Calculated properties

Crystal; Case; Method; Remark; Result
amorphous InZnO_x (In/Zn = 2/1); "In atom (neighbours O at 2.11, 2.14, 2.20, 2.21, 2.22 and 2.28 Å; nearest metal In at 3.17 Å), melt-quench model no. 2, without defects"; HSE06 ΔSCF on r2SCAN geometries; "not checked against measurements; a learned potential made the glass"; ΔE_B(In 3d) with respect to the pristine-film In average 0.05 eV
amorphous InGaZnO4; "In atom (with a share of the trapped electrons; neighbours O at 2.20, 2.25, 2.41 and 2.44 Å; nearest metal Zn at 2.67 Å; 2.06 Å from the defect) at an O vacancy holding one H (charge -1; as H on metal; the missing O was bonded to 2 In, 1 Ga and 1 Zn; nearest metals In at 2.1 Å, Ga at 2.1 Å, Zn at 2.2 Å, In at 2.3 Å and Zn at 3.3 Å)"; r2SCAN ΔSCF; "not checked against measurements; a learned potential made the glass; it may ionize in a larger cell; metals trap two of the electrons, and in HSE06 such forms are almost never as stable as charge +1; without the cell's charged background, about 0.2 eV higher per unit of positive charge"; ΔE_B(In 3d) with respect to the pristine-film In average -0.59 eV
In-Ga-Zn oxide (amorphous, 2:1:3 metal atomic ratio); "In atom (neighbours O at 2.10, 2.12, 2.14, 2.15 and 2.20 Å; nearest metal Zn at 3.04 Å), melt-quench model no. 2, without defects"; HSE06 ΔSCF on r2SCAN geometries; "not checked against measurements; a learned potential made the glass"; ΔE_B(In 3d) with respect to the pristine-film In average 0.30 eV
In-Ga-Zn oxide (amorphous, 1:3:2 metal atomic ratio); "In atom (with a share of the trapped electrons; neighbours O at 2.10, 2.13, 2.21 and 2.39 Å; nearest metal In at 2.90 Å; 1.77 Å from the defect) at an O vacancy holding one H (charge -1; as H on metal; the missing O was bonded to 2 In and 1 Ga; nearest metals In at 1.4 Å, In at 1.8 Å, Ga at 2.3 Å, Zn at 3.4 Å and Zn at 3.4 Å)"; LAK ΔSCF on r2SCAN geometries; "not checked against measurements; a learned potential made the glass; metals trap two of the electrons, and in HSE06 such forms are almost never as stable as charge +1; without the cell's charged background, about 0.2 eV higher per unit of positive charge"; ΔE_B(In 3d) with respect to the pristine-film In average -0.32 eV
In-Ga-Zn oxide (amorphous, 5:1:3 metal atomic ratio); "In atom (with a share of the trapped electrons; neighbours O at 2.12, 2.14, 2.25 and 2.32 Å; nearest metal Zn at 2.62 Å; 3.66 Å from the defect) at interstitial H (charge -1; as a hydroxyl; nearest metals Zn at 2.4 Å, In at 2.6 Å, Zn at 2.6 Å, In at 2.7 Å and Zn at 2.9 Å)"; r2SCAN ΔSCF; "not checked against measurements; a learned potential made the glass; it may ionize in a larger cell; metals trap two of the electrons, and in HSE06 such forms are almost never as stable as charge +1; includes a lasting rearrangement of the glass; without the cell's charged background, about 0.2 eV higher per unit of positive charge"; ΔE_B(In 3d) with respect to the pristine-film In average -0.85 eV
a-In₂O₃; "In atom (with a share of the trapped electrons; neighbours O at 2.09, 2.14, 2.14 and 2.28 Å; nearest metal In at 3.08 Å; 1.81 Å from the defect) at an O vacancy holding one H (charge -1; as H on metal; the missing O was bonded to 3 In; nearest metals In at 1.8 Å, In at 1.9 Å, In at 2.2 Å, In at 3.5 Å and In at 3.5 Å)"; LAK ΔSCF on r2SCAN geometries; "not checked against measurements; a learned potential made the glass; it may ionize in a larger cell; metals trap two of the electrons, and in HSE06 such forms are almost never as stable as charge +1; without the cell's charged background, about 0.2 eV higher per unit of positive charge"; ΔE_B(In 3d) with respect to the pristine-film In average -0.25 eV
In-Ga-Zn oxide (amorphous, 10:1:1 metal atomic ratio); "In atom (neighbours O at 2.08, 2.12, 2.18 and 2.31 Å; H at 1.80 Å; nearest metal In at 3.17 Å; 1.8 Å from the defect) at an O vacancy holding one H (charge -1; as H on metal; the missing O was bonded to 4 In; nearest metals In at 2.2 Å, In at 2.4 Å, In at 2.5 Å, In at 2.6 Å and In at 2.6 Å)"; r2SCAN ΔSCF; "not checked against measurements; a learned potential made the glass; it may ionize in a larger cell; metals trap two of the electrons, and in HSE06 such forms are almost never as stable as charge +1; without the cell's charged background, about 0.2 eV higher per unit of positive charge"; ΔE_B(In 3d) with respect to the pristine-film In average 0.20 eV
In-Ga-Zn oxide (amorphous, 2:1:1 metal atomic ratio); "metal with a share of the trapped electrons at an O vacancy holding one H (charge -1; with two electrons trapped on metals)"; HSE06 ΔSCF on r2SCAN geometries; "not checked against measurements; a learned potential made the glass; without the cell's charged background, about 0.2 eV higher per unit of positive charge; most sites may ionize in a larger cell; some sites aren't minima in HSE06; some sites include a lasting rearrangement of the glass; most sites are probably less stable than at charge +1"; "In 3d binding energy minus its mean value in the defect-free film (averaged over 17 In sites) -0.53 eV; In 3d binding energy minus its mean value in the defect-free film (minimum over 17 In sites) -0.94 eV; In 3d BE shift vs. the defect-free film's In mean (highest of 17 sites occupied by In) -0.17 eV; avg. ΔBE(In 3d) (4 sites bonded to 3 O, vs. mean In BE of the defect-free film) -0.60 eV; avg. ΔBE(In 3d) (10 sites bonded to 4 O, vs. mean In BE of the defect-free film) -0.45 eV"